Computed values

Within DFT (r2SCAN), Sb-121 Moessbauer spectrometry of calcium copper antimonide (Ca₃Cu₄Sb₄) in P-3m1, trigonal is found to have a ⟨δ⟩ relative to InSb of 1.54 mm/s.
Within DFT (r2SCAN), intermetallic Ag₆SnBi in P-6m2, hexagonal is found to have a V/N of 19.7 Å³ per atom.
Within DFT (r2SCAN), intermetallic La₃Cu₂Au₄ in C2/m, monoclinic is found to have a width of the photon-energy range with hyperbolic dispersion of 0.00 eV and a ⟨ε2^inter⟩ (800–2500 nm) of 40.
Within r²SCAN+U, potassium titanium chloride (KTi₄Cl₁₁) in P1, triclinic is found to have a width of the fully spin-polarized energy window below the VBM of 0.00 eV and a conduction band edge splitting ΔEc between spin channels of 0.26 eV.
Within r²SCAN+rVV10, Sr2ScAlTe5 in Cmc21 is found to have a valence-band separation Ev1 − Ev2 of 0.00 eV.
Within DFT (r2SCAN), Zn4MnSe5 in P3m1 is found to have an electron effective mass in the ab plane of 0.16 m0 and an electron effective mass along [001] of 0.23 m0.
Sr3FeTiO7 in I4mm was studied in r²SCAN+U, where its imaginary part of the interband dielectric function at 3 eV equals 3.8 and its imaginary part of the interband dielectric function at 5 eV equals 3.2.
Within DFT (r2SCAN), intermetallic BaPb₃ in R-3m, rhombohedral is found to have a single-crystal elastic constant C11 of 52.4 GPa, a single-crystal elastic constant C12 of 21.3 GPa, a single-crystal elastic constant C13 of 21.4 GPa, a single-crystal elastic constant C33 of 57.2 GPa, a single-crystal elastic constant C44 of 17.4 GPa and a single-crystal elastic constant C14 of -1.4 GPa.
cesium uranium bromide (CsUBr₆) in R-3m, rhombohedral was studied in r²SCAN+U, where its conduction-band effective mass equals 5.00 m0.
calcium palladium copper phosphide (Ca₂PdCu₃P₄) in P-4m2, tetragonal was studied in DFT (r2SCAN), where its colour parameter L* equals 66, its colour parameter a* equals 13, its yellowness (b*) equals -1 and its C* (CIELAB color) equals 13.
Within r²SCAN+rVV10, cesium praseodymium samarium selenide (Cs₃Pr₂SmSe₆) in C2/m, monoclinic is found to have a b-axis hole effective mass of 0.60 m0, a hole mass along the a-axis of 0.60 m0 and an out-of-plane hole effective mass (⊥ ab) of 3.5 m0.
CaMg6Ag4 in P-6m2 was studied in DFT (r2SCAN), where its Bader partial charge averaged over Ca sites equals 1.40 e, its Bader partial charge averaged over Mg sites equals 1.38 e and its Bader partial charge averaged over Ag sites equals -2.43 e.
Within DFT (r2SCAN), intermetallic La₂MnNi₉ in P4/mmm, tetragonal is found to have a calculated bandgap of 0.00 eV.
edgarbaileyite (Hg₆Si₂O₇) was studied in DFT (r2SCAN), where its single-crystal elastic constant C11 equals 325 GPa, its single-crystal elastic constant C12 equals 57.1 GPa, its single-crystal elastic constant C13 equals 82.9 GPa, its single-crystal elastic constant C22 equals 53.1 GPa, its single-crystal elastic constant C23 equals 45.6 GPa and its single-crystal elastic constant C33 equals 68.1 GPa.
intermetallic Li₂PdIn in F-43m, cubic was studied in DFT (r2SCAN), where its unscreened intraband plasma energy equals 7.34 eV, its lowest plasmon excitation energy equals 6.99 eV, its localized surface plasmon resonance quality factor −ε1/ε2 at 633 nm equals 3.9, its solar absorptance at zero transmittance equals 18 %, its visible transmittance T_vis at a film thickness of 10 nm equals 60 % and its ⟨ε2^inter⟩ (800–2500 nm) equals 23.
Sc5Ga2Sn in I4/mcm was studied in DFT (r2SCAN), where its interstitial electron count per f.u. equals 0.20.
BaPtCuZn in R3m was studied in DFT (r2SCAN), where its Cu quadrupolar coupling magnitude equals 33.7 MHz, its highest zero-field quadrupole resonance frequency of the Cu nuclei equals 16.9 MHz, its Vzz(Zn) equals 9.94 ×10²¹ V/m², its electric field gradient asymmetry η at the zinc nucleus equals 0.00, its Zn quadrupolar coupling magnitude equals 29.3 MHz and its highest zero-field quadrupole resonance frequency of the Zn nuclei equals 8.80 MHz.
intermetallic La₉ScIn₂ in P4/mmm, tetragonal was studied in DFT (r2SCAN), where its plasma energy equals 2.27 eV, its root-mean-square Fermi velocity equals 2.59 ×10⁵ m/s, its electrical resistivity times electron MFP equals 26.8 ×10⁻¹⁶ Ω m², its minimum plasma energy ħω_p equals 1.57 eV, its maximum plasma frequency equals 2.54 eV and its ρλ product along the best axis equals 21.7 ×10⁻¹⁶ Ω m².
cesium iridium hydride (Cs₃Ir₂H₉) in P6₃/mmc, hexagonal was studied in hybrid DFT (HSE06), where its calculated Eg^dir equals 3.60 eV, its calculated band gap with SOC equals 3.47 eV and its calculated spin-orbit-corrected direct band-gap energy equals 3.54 eV.
Within DFT (r2SCAN), intermetallic La₃Ga in P2₁/m, monoclinic is found to have a La 5d contribution to N(EF) in states per eV per La atom of 0.89, a La 4f contribution to N(EF) in states per eV per La atom of 0.12, a Ga 4s contribution to N(EF) in states per eV per Ga atom of 0.027 and a Ga 4p contribution to N(EF) in states per eV per Ga atom of 0.37.
BiSc₄Te₂Se in P2/m, monoclinic was studied in DFT (r2SCAN), where its N(EF) equals 0.57 per eV per atom.
Within r²SCAN+rVV10, sodium scandium bromide (NaSc₃Br₈) in Cmc2₁, orthorhombic is found to have a V/N of 28.1 Å³ per atom.
Within r²SCAN+U shifted to the HSE06 gap, barium calcium molybdenum oxide (Ba₃CaMo₂O₉) in C2, monoclinic is found to have a refractive index in the long-wavelength limit of 2.31, an optical dielectric constant of 5.32, an optical constant n at 589 nm of 2.29, a birefringence Δn at long wavelengths of 0.028, a Δn at 589 nm of 1.009 and a lowest photon energy with direct absorption coefficient α_dir ≥ 1 μm⁻¹ of 1.88 eV.
Within r²SCAN+U, nickel gold oxide (NiAuO₂) in R-3m, rhombohedral is found to have an imaginary part of the interband dielectric function at 0.5 eV of 12, an imaginary part of the interband dielectric function at 0.75 eV of 5.7, an imaginary part of the interband dielectric function at 1 eV of 9.6, an imaginary part of the interband dielectric function at 1.25 eV of 3.6, an imaginary part of the interband dielectric function at 1.5 eV of 2.1 and an imaginary part of the interband dielectric function at 2 eV of 1.9.